Calculated properties

At the DFT-r2SCAN level, the (010) surface plane of orthorhombic Nb2WMo3 in No. 65 (13.5 Å thick) shows a ⟨dNN⟩ of 2.708 Å, a separation of the film's two opposite outermost atomic planes of 11.31 Å and a closest atom–atom distance of 2.631 Å.
At the DFT-r2SCAN level, the (100) surface plane of tetragonal CaMgIn in No. 129 (8.9 Å thick) shows a ⟨dNN⟩ of 3.063 Å, a separation of the film's two opposite outermost atomic planes of 6.536 Å and a closest atom–atom distance of 2.969 Å.
According to DFT-r2SCAN, the (010) surface plane of orthorhombic Ti3ZnAl in No. 63 (10.3 Å thick) has a ⟨dNN⟩ of 2.763 Å, a separation of the film's two opposite outermost atomic planes of 7.827 Å and a closest atom–atom distance of 2.753 Å.
At the DFT-PBEsol level, the (101) surface plane of tetragonal Co3Si in No. 140 (6.0 Å thick) shows a ⟨dNN⟩ of 2.381 Å, a separation of the film's two opposite outermost atomic planes of 3.966 Å and a closest atom–atom distance of 2.379 Å.
At the DFT-r2SCAN level, the (100) surface plane of tetragonal HfPtPdCu in No. 119 (4.0 Å thick) shows a ⟨dNN⟩ of 2.660 Å, a separation of the film's two opposite outermost atomic planes of 2.570 Å and a closest atom–atom distance of 2.618 Å.
At the DFT-r2SCAN level, the (11-20) surface plane of rhombohedral HfTaVC2 in No. 160 (7.8 Å thick) shows a ⟨dNN⟩ of 2.056 Å, a separation of the film's two opposite outermost atomic planes of 6.367 Å and a closest atom–atom distance of 1.923 Å.
According to DFT-PBEsol, the (11-20) surface plane of trigonal Mn2Fe5Co in No. 156 (6.1 Å thick) (remark: doubtful) has a ⟨dNN⟩ of 2.342 Å, a separation of the film's two opposite outermost atomic planes of 4.991 Å and a closest atom–atom distance of 2.286 Å.
According to DFT-r2SCAN, the (11-20) surface of In2Al3P5 in R3m (4.0 Å film) has a ⟨dNN⟩ of 2.346 Å, a separation of the film's two opposite outermost atomic planes of 2.734 Å and a closest atom–atom distance of 2.277 Å.
According to DFT-r2SCAN, the (100) surface plane of tetragonal MgZn2Al2 in No. 139 (7.7 Å thick) has a ⟨dNN⟩ of 2.551 Å, a separation of the film's two opposite outermost atomic planes of 5.685 Å and a closest atom–atom distance of 2.393 Å.
According to r2SCAN+D3(BJ), a two-dimensional crystal of monoclinic MoVS4 in No. 8 (2 monolayers) has a ⟨dNN⟩ of 2.355 Å, a vertical height h between the lowest and highest atoms of 8.986 Å and an average interlayer spacing of 5.956 Å.
At the DFT-HSE06 level, the (110) surface plane of orthorhombic CsO in No. 64 (15.9 Å thick) shows a ⟨dNN⟩ of 2.170 Å, a separation of the film's two opposite outermost atomic planes of 14.60 Å and a closest atom–atom distance of 1.473 Å.
At the DFT-HSE06 level, the (100) surface plane of tetragonal K4OBr2 in No. 139 (5.1 Å thick) shows a ⟨dNN⟩ of 2.753 Å, a separation of the film's two opposite outermost atomic planes of 3.059 Å and a closest atom–atom distance of 2.481 Å.
At the DFT-r2SCAN level, the (100) surface plane of orthorhombic HfVO4 in No. 47 (7.7 Å thick) shows a ⟨dNN⟩ of 1.914 Å, a separation of the film's two opposite outermost atomic planes of 6.502 Å and a closest atom–atom distance of 1.789 Å.
According to DFT-r2SCAN, the (110) surface of ScZrZn2 in Fm-3m (11.6 Å film) has a ⟨dNN⟩ of 2.829 Å, a separation of the film's two opposite outermost atomic planes of 9.612 Å and a closest atom–atom distance of 2.793 Å.
At the DFT-r2SCAN level, the (110) surface plane of L21 VNi2Al (8.1 Å thick) shows a ⟨dNN⟩ of 2.390 Å, a separation of the film's two opposite outermost atomic planes of 6.286 Å and a closest atom–atom distance of 2.368 Å.
According to DFT-r2SCAN, the (010) surface plane of orthorhombic MgZrNi2 in No. 38 (6.7 Å thick) has a ⟨dNN⟩ of 2.479 Å, a separation of the film's two opposite outermost atomic planes of 5.095 Å and a closest atom–atom distance of 2.362 Å.